Calculated properties

Crystal, Symmetry, Case, Theory, Remark, Result
C12H12FNO3, P-1, -, r²SCAN+rVV10, -, volume 9.0 Å³ per atom
orthorhombic Ag14ZnSn, Amm2, -, r2SCAN, -, mean Bader charge (Ag) -0.04 e; mean Bader charge (Zn) 0.25 e; mean Bader charge (Sn) 0.26 e
monoclinic C12H20N2O, P2_1, -, HSE06, -, calculated band gap 4.23 eV
hexagonal V4SnSiC2, P-6m2, -, r2SCAN, -, magnetisation 0.077 T; spin polarisation at Fermi level 28 %
trigonal Cs2AgPmI6, P-3m1, -, r²SCAN+rVV10, -, volume 42.7 Å³ per atom
monoclinic K3Np2ZrS6, C2/m, 237Np Mössbauer spectrum, r²SCAN+rVV10, -, isomer shift against NpAl2 (Np) 21 mm/s
monoclinic K3VO4·7H2O, P2_1, -, r2SCAN, -, field gradient Vzz (V) -0.32 ×10²¹ V/m²; field gradient's asymmetry (V) 0.80; quadrupole coupling size (V) 0.400 MHz; highest NQR line (V) 0.080 MHz
tetragonal Cs4InSbBr12, P4/mmm, -, r²SCAN+rVV10 shifted to the HSE06 gap, -, refractive index at 589 nm (across c) 1.68; refractive index at 589 nm (along c) 1.67
rhombohedral Sc2Ru3Ga, R-3m, -, r2SCAN, -, nearest neighbours (Ru–Ga) 2.56 Å; nearest neighbours (Sc–Ru) 3.00 Å
rhombohedral SrZnCr2O8, R-3, -, r2SCAN, -, hole mass (in the ab plane) 2.9 m_e; hole mass (along c) 32 m_e
orthorhombic TaV4W3, Pmmm, -, r2SCAN, -, "electrons per atom (filled shells, Ta 5d) 4.1; band centre from the Fermi level (filled shells, Ta 5d) -1.94 eV; electrons per atom (filled shells, V 3d) 3.9; band centre from the Fermi level (filled shells, V 3d) -1.53 eV; electrons per atom (filled shells, W 5d) 5.1; band centre from the Fermi level (filled shells, W 5d) -2.15 eV"
hexagonal CsEuS2, P6_3/mmc, -, r²SCAN+rVV10, -, bulk over shear modulus 1.85; longitudinal sound speed 3.77 km/s; transverse sound speed 2.11 km/s; mean sound speed 2.35 km/s; Debye temperature 225 K; minimum lattice thermal conductivity 0.46 W/(m K)
hexagonal Mg4RuIrSi2, P-6m2, -, r2SCAN, -, mean interband ε2 from 800 to 2500 nm 10
YPd4Sn12, Im-3, -, r2SCAN, -, interband ε2 (3 eV) 14; interband ε2 (5 eV) 4.6
tetragonal La2CuAuAl6, P4mm, -, r2SCAN, -, shear modulus 55.9 GPa; Young's modulus 139 GPa; Poisson ratio 0.24; density 5.75 g/cm³; hydrostatic bulk modulus 88.6 GPa; universal anisotropy index 0.27
triclinic Ba3Ti3O8, P-1, -, r²SCAN+U, -, bulk modulus 135 GPa
orthorhombic LaPdSn4, Cmcm, -, r2SCAN, -, quadrupole coupling size (Pd) 13.4 MHz; highest NQR line (Pd) 3.93 MHz
trigonal Cs2GdErTe4, P-3m1, -, r²SCAN+rVV10, 4f levels left out, energy above hull 0.0 meV/atom; density 5.90 g/cm³; net moment without the 4f moments of Er 0.00 μB per formula unit
triclinic C15H16AlN3O, P-1, -, r²SCAN+rVV10, -, field gradient Vzz (Al) -6.61 ×10²¹ V/m²; field gradient's asymmetry (Al) 0.66; quadrupole coupling size (Al) 23.4 MHz; highest NQR line (Al) 6.56 MHz; field gradient Vzz (O) 14.8 ×10²¹ V/m²; field gradient's asymmetry (O) 0.04
orthorhombic InPO4, Pnma, -, r²SCAN shifted to the HSE06 gap, -, onset of direct absorption at 1 per μm 6.07 eV; calculated onset above band gap 1.20 eV; onset of direct absorption at 10 per μm 6.86 eV; direct absorption at 589 nm 0.00 per μm; efficiency of an ideal solar cell 0.5 μm thick by direct absorption 0.0 %
MnAuAl, P63/mmc, -, r2SCAN, -, largest spin moment within a sphere 4.01 μB; best other order less best altermagnet -82 meV per magnetic atom
monoclinic NaEuAs2O7, C2, -, r2SCAN, -, quadrupole coupling size (As) 100 MHz; highest NQR line (As) 50.2 MHz
rhombohedral Ba2Pd6GaAl, R-3m, -, r2SCAN, -, field gradient Vzz (Ba) -3.07 ×10²¹ V/m²; field gradient's asymmetry (Ba) 0.00; quadrupole coupling size (Ba) 17.5 MHz; highest NQR line (Ba) 8.77 MHz; field gradient Vzz (Ga) -12.8 ×10²¹ V/m²; field gradient's asymmetry (Ga) 0.00
CaY3Mg4, P4/mmm, -, r2SCAN, -, mean Bader basin volume (Ca) 16.8 Å³; mean Bader basin volume (Y) 25.2 Å³; mean Bader basin volume (Mg) 34.0 Å³
tetragonal HfVAl6, P4/mmm, -, r2SCAN, -, unscreened plasma energy of free electrons 2.79 eV; least unscreened plasma energy over polarisations 2.23 eV; lowest plasmon 17.08 eV; sunlight absorbed by an opaque piece 47 %; daylight through a 10 nm film 14 %; width of hyperbolic range 0.00 eV
orthorhombic KNaNbOF5, Pna2_1, -, r²SCAN shifted to the HSE06 gap, -, onset of direct absorption at 1 per μm 6.54 eV; calculated onset above band gap 0.01 eV; onset of direct absorption at 10 per μm 7.59 eV; direct absorption at 589 nm 0.00 per μm; efficiency of an ideal solar cell 0.5 μm thick by direct absorption 0.0 %
orthorhombic Sr2Au6GeSi, Pmmn, -, r2SCAN, -, calculated band gap with spin-orbit coupling 0.00 eV
CaCu5In, I-4m2, -, r2SCAN, -, volume 15.6 Å³ per atom
monoclinic Rb3BaBi(P2O7)2, P2_1, -, HSE06, -, calculated least direct gap 6.43 eV; calculated band gap with spin-orbit coupling 5.15 eV; calculated least direct gap with spin-orbit coupling 5.18 eV
monoclinic RbTlSiSeS2, C2/m, -, r²SCAN+rVV10, -, "electrons per atom (filled shells, Rb 4p) 6.0; band centre from the valence band top (filled shells, Rb 4p) -10.50 eV; electrons per atom (filled shells, Tl 6s) 1.9; band centre from the valence band top (filled shells, Tl 6s) -3.98 eV; electrons per atom (filled shells, Tl 6p) 1.0; electrons per atom (filled shells, Si 3p) 2.2"
triclinic MgFeSn2O6, P1, -, r²SCAN+U, -, elastic constant (C24) 4.2 GPa; elastic constant (C25) -9.9 GPa; elastic constant (C26) -1.4 GPa; elastic constant (C34) 1.5 GPa; elastic constant (C35) -10.3 GPa; elastic constant (C36) -1.8 GPa
orthorhombic Y3Pt3Zn, Cmcm, -, r2SCAN, -, volume 21.2 Å³ per atom